According to HSE06 (partly with r²SCAN force constants) + T-matrix and Boltzmann transport, a Be_Si center in 4H-SiC [P6_3mc, no. 186] (4H polytype, hexagonal (h) Si site, charge -2, no free-carrier scattering, 1e20 defects/cm³) (remark: the same calculation in r2SCAN missed its lab check on dopants that give free carriers; the defect's scattering is probably a little low; the change in the bonds probably reaches beyond the atoms calculated) has a lattice thermal conductivity at 300 K (perpendicular to c) of 387 W/(m K) and a lattice thermal conductivity at 300 K (along c) of 324 W/(m K).